Computed values

| crystal | space group | method | shear modulus [GPa] | Young modulus [GPa] |
|---|---|---|---|---|
| cubic MoZn6 intermetallic | Fm-3m, cubic | DFT-r2SCAN | 53 | 136 |
| SrPt3O6 | Cmmm | r²SCAN+rVV10 | 63 | 172 |
| La2PtGe | P21/m | DFT-r2SCAN | 27 | 72 |
| cubic La3Pd6Ga2 intermetallic | Im-3m, cubic | DFT-r2SCAN | 38 | 98 |